Computed values

Formula & Space group & Theory & Remark & Excess enthalpy over a mechanical mixture of P4/mmm TaMnRh6 and P4/mmm TaMnNi6 [meV atom⁻¹] \\
\hline
TaMnNi3Rh3 & Amm2 & PBEsol+SOC & doubtful: it includes the strain energy of another functional's geometry & 9.667 \\